DFT results

Compound  Symmetry  Case  Theory  Remark  Result
CaIrLaSr₂  P4/mmm  -  HSE06  -  DOS within ~0.4 eV of E_F 0.616 states/eV per atom
Al6PAs5  Cm  -  PBE0  -  theoretical largest energy gap near the Fermi level 2.927 eV; theoretical electronic gap between occupied and empty levels 2.927 eV
GaKSe₂(001) slab  C2/c  10.7 Å thick film  PBEsol  -  theoretical smallest direct gap 2.466 eV
SnPb2Mg2Se2Te3  Imm2  -  r²SCAN  doubtful: the cell and its end members may not have kept one structure  ΔH_mix relative to Pb₃Mg₂Se₂Te₃ (Immm) and Sn₃Mg₂Se₂Te₃ (Immm) 1.442 meV atom⁻¹